1. PbPoO3 [R3c]: HSE06 with spin-orbit coupling valley splitting at the valence band maximum (HSE06) 0.000 meV, relative weight of the Rashba component in the HSE06 conduction-band-edge spin texture 0.00 %, Rashba contribution to the spin texture at the valence band edge (HSE06) 0.00 %
2. GaH2P3O10·2H2O [P2/c]: HSE06 with spin-orbit coupling valley splitting at the valence band maximum (HSE06) 0.000 meV